First-principles data

r²SCAN run on wurtzite GaN (P63mc), B on Ga's site next to interstitial F, charge -1, C3v symmetry, atom: the defect's F, with 1 B, 4 N and 3 Ga as neighbours finished: largest eigenvalue of the on-site force-constant matrix (all other atoms held fixed) = 45.6 eV/Å², on-site force constant along the intermediate principal axis (all other atoms fixed) = 4.55 eV/Å², smallest eigenvalue of the on-site force-constant matrix with all other atoms held fixed = 4.44 eV/Å²
r²SCAN run on HfZrO4 (Pc), Si–O complex (Si_Hf–O_i), polar orthorhombic phase, Hf and Zr in alternate (001) planes, charge -2, at a 3-fold site of O, C1 symmetry, atom: the defect's O, with 1 Si, 1 Hf, 1 Zr and 6 O as neighbours finished: largest eigenvalue of the on-site force-constant matrix (all other atoms held fixed) = 31.9 eV/Å², on-site force constant along the intermediate principal axis (all other atoms fixed) = 17.1 eV/Å², smallest eigenvalue of the on-site force-constant matrix with all other atoms held fixed = 6.58 eV/Å²
r²SCAN run on polar orthorhombic HfO2 (Pca21), Sr–H complex (Sr_Hf–H_i), charge -3, C1 symmetry, atom: the defect's H, with 2 Hf, 4 O and 1 Sr as neighbours finished: largest eigenvalue of the on-site force-constant matrix (all other atoms held fixed) = 8.04 eV/Å², on-site force constant along the intermediate principal axis (all other atoms fixed) = 5.99 eV/Å², smallest eigenvalue of the on-site force-constant matrix with all other atoms held fixed = 4.62 eV/Å², harmonic zero-point energy difference (H minus D) = 69 meV
r²SCAN run on 4H-SiC, complex formed by a substitutional Mg impurity at the Si site and a substitutional vanadium impurity at the Si site, 4H polytype, charge +1, Cs symmetry, atom: the defect's Mg, with 4 C as neighbours finished: largest eigenvalue of the on-site force-constant matrix (all other atoms held fixed) = 12.5 eV/Å², on-site force constant along the intermediate principal axis (all other atoms fixed) = 10.7 eV/Å², smallest eigenvalue of the on-site force-constant matrix with all other atoms held fixed = 8.16 eV/Å²
r²SCAN run on 2H-WSe2 (P63/mmc), P on Se's site, 2H polytype, at the measured lattice, charge 0, C3v symmetry, atom: the defect's P, with 3 W as neighbours finished: largest eigenvalue of the on-site force-constant matrix (all other atoms held fixed) = 13.5 eV/Å², on-site force constant along the intermediate principal axis (all other atoms fixed) = 13.3 eV/Å², smallest eigenvalue of the on-site force-constant matrix with all other atoms held fixed = 12.9 eV/Å²
r²SCAN run on rhombohedral perovskite LaAlO3, F–H complex (F_O–H_i), charge 0, C1 symmetry, atom: the defect's H, with 1 Al, 1 F, 1 O and 2 La as neighbours finished: largest eigenvalue of the on-site force-constant matrix (all other atoms held fixed) = 7.76 eV/Å², on-site force constant along the intermediate principal axis (all other atoms fixed) = 6.93 eV/Å², smallest eigenvalue of the on-site force-constant matrix with all other atoms held fixed = 5.83 eV/Å², harmonic zero-point energy difference (H minus D) = 73 meV
r²SCAN run on GaP, Mg–N complex (MgGa–NP), charge -1, C3v symmetry, atom: the defect's N, with 3 Ga and 1 Mg as neighbours finished: largest eigenvalue of the on-site force-constant matrix (all other atoms held fixed) = 13.0 eV/Å², on-site force constant along the intermediate principal axis (all other atoms fixed) = 12.9 eV/Å², smallest eigenvalue of the on-site force-constant matrix with all other atoms held fixed = 11.1 eV/Å²
r²SCAN run on CuAu-I ordered InGaAs2 (P-4m2), Si on In's site next to a vacancy of In, In and Ga in alternate (001) planes (the real alloy is mostly random), charge -1, Cs symmetry, atom: the defect's Si, with 4 As as neighbours (remark: a nearby empty level may soften the modes too much) finished: largest eigenvalue of the on-site force-constant matrix (all other atoms held fixed) = 11.4 eV/Å², on-site force constant along the intermediate principal axis (all other atoms fixed) = 10.1 eV/Å², smallest eigenvalue of the on-site force-constant matrix with all other atoms held fixed = 9.78 eV/Å²
r²SCAN run on hafnon (HfSiO4), B–La complex (BSi–LaHf), charge 0, Cs symmetry, atom: the defect's B, with 4 O as neighbours finished: largest eigenvalue of the on-site force-constant matrix (all other atoms held fixed) = 43.4 eV/Å², on-site force constant along the intermediate principal axis (all other atoms fixed) = 38.8 eV/Å², smallest eigenvalue of the on-site force-constant matrix with all other atoms held fixed = 11.0 eV/Å²
r²SCAN run on rutile SnO2 (P42/mnm), substitutional N impurity at the O site (NO), charge -1, C2v symmetry, atom: the defect's N, with 3 Sn as neighbours finished: largest eigenvalue of the on-site force-constant matrix (all other atoms held fixed) = 36.6 eV/Å², on-site force constant along the intermediate principal axis (all other atoms fixed) = 24.5 eV/Å², smallest eigenvalue of the on-site force-constant matrix with all other atoms held fixed = 3.57 eV/Å²
r²SCAN run on wurtzite BeO (P63mc), vacancy–H complex (V_O–H_i), charge -1, Cs symmetry, atom: the defect's H, with 3 Be as neighbours finished: largest eigenvalue of the on-site force-constant matrix (all other atoms held fixed) = 20.4 eV/Å², on-site force constant along the intermediate principal axis (all other atoms fixed) = 9.95 eV/Å², smallest eigenvalue of the on-site force-constant matrix with all other atoms held fixed = 7.71 eV/Å², harmonic zero-point energy difference (H minus D) = 97 meV
r²SCAN run on bixbyite In2O3, Mo–N complex (MoIn–NO), charge +2, C1 symmetry, atom: the defect's N, with 1 Mo, 3 In and 5 O as neighbours finished: largest eigenvalue of the on-site force-constant matrix (all other atoms held fixed) = 37.5 eV/Å², on-site force constant along the intermediate principal axis (all other atoms fixed) = 7.70 eV/Å², smallest eigenvalue of the on-site force-constant matrix with all other atoms held fixed = 5.80 eV/Å²
r²SCAN run on molybdenite (MoS2) (P63/mmc), C–C complex (CS–CS), 2H polytype, at the measured lattice, charge 0, D3h symmetry, atom: one of the defect's two C, with 1 C and 3 Mo as neighbours finished: largest eigenvalue of the on-site force-constant matrix (all other atoms held fixed) = 18.6 eV/Å², on-site force constant along the intermediate principal axis (all other atoms fixed) = 18.3 eV/Å², smallest eigenvalue of the on-site force-constant matrix with all other atoms held fixed = 15.9 eV/Å²
r²SCAN run on alpha-quartz SiO2, interstitial Na (Na_i), charge +1, C1 but nearly C2 symmetry, atom: the defect's Na, with 6 O as neighbours finished: largest eigenvalue of the on-site force-constant matrix (all other atoms held fixed) = 13.5 eV/Å², on-site force constant along the intermediate principal axis (all other atoms fixed) = 2.51 eV/Å², smallest eigenvalue of the on-site force-constant matrix with all other atoms held fixed = 1.91 eV/Å²
r²SCAN run on GaAs, Mg–S complex (MgGa–SAs), charge 0, C3v symmetry, atom: the defect's Mg, with 1 S and 3 As as neighbours finished: largest eigenvalue of the on-site force-constant matrix (all other atoms held fixed) = 7.35 eV/Å², on-site force constant along the intermediate principal axis (all other atoms fixed) = 7.35 eV/Å², smallest eigenvalue of the on-site force-constant matrix with all other atoms held fixed = 6.60 eV/Å²
r²SCAN run on AlN, Si–vacancy complex (SiAl–VAl), charge 0, C1 symmetry, atom: the defect's Si, with 4 N as neighbours finished: largest eigenvalue of the on-site force-constant matrix (all other atoms held fixed) = 40.7 eV/Å², on-site force constant along the intermediate principal axis (all other atoms fixed) = 28.4 eV/Å², smallest eigenvalue of the on-site force-constant matrix with all other atoms held fixed = 27.2 eV/Å²
r²SCAN run on cubic BAs (F-43m), C–H complex (C_As–H_i), charge -1, C3v symmetry, atom: the defect's H, with 1 B as neighbours (remark: further local modes may be missing) finished: largest eigenvalue of the on-site force-constant matrix (all other atoms held fixed) = 15.9 eV/Å², on-site force constant along the intermediate principal axis (all other atoms fixed) = 2.76 eV/Å², smallest eigenvalue of the on-site force-constant matrix with all other atoms held fixed = 2.76 eV/Å², harmonic zero-point energy difference (H minus D) = 67 meV
r²SCAN run on β-Ga2O3 (C2/m), Be on Ga's site next to Si on Ga's site, charge 0, at a 4-fold site of Ga, C1 symmetry, atom: the defect's Be, with 4 O as neighbours finished: largest eigenvalue of the on-site force-constant matrix (all other atoms held fixed) = 13.4 eV/Å², on-site force constant along the intermediate principal axis (all other atoms fixed) = 10.8 eV/Å², smallest eigenvalue of the on-site force-constant matrix with all other atoms held fixed = 7.85 eV/Å²
r²SCAN run on Cu2O (Pn-3m), N–H complex (N_O–H_i), charge 0, Cs symmetry, atom: the defect's N, with 1 H and 4 Cu as neighbours (remark: the structure may be metastable in r2SCAN) finished: largest eigenvalue of the on-site force-constant matrix (all other atoms held fixed) = 40.0 eV/Å², on-site force constant along the intermediate principal axis (all other atoms fixed) = 21.3 eV/Å², smallest eigenvalue of the on-site force-constant matrix with all other atoms held fixed = 12.9 eV/Å²
r²SCAN run on C (Fd-3m), nitrogen–vacancy centre (NC–VC), charge -1, C3v symmetry, atom: the defect's N, with 3 C as neighbours finished: largest eigenvalue of the on-site force-constant matrix (all other atoms held fixed) = 45.1 eV/Å², on-site force constant along the intermediate principal axis (all other atoms fixed) = 44.8 eV/Å², smallest eigenvalue of the on-site force-constant matrix with all other atoms held fixed = 23.7 eV/Å²